We ran HSE06 on C on O's site with added H near the interface of amorphous HfO2 on amorphous In3GaZn2O8 (0.5 Å into the amorphous In3GaZn2O8 from interface 1) (remark: one site in one model; one charge is only metastable; the glass itself may hold the carrier; the passivant doesn't stay bonded at the defect; the defect moves or rebonds away from this site; includes a wider rearrangement of the stack; this method missed its lab check) and found that its (+7/+5) charge transition level above the VBM of amorphous In3GaZn2O8 is 2.75 eV and its (+7/+3) charge transition level above the VBM of amorphous In3GaZn2O8 is 2.42 eV.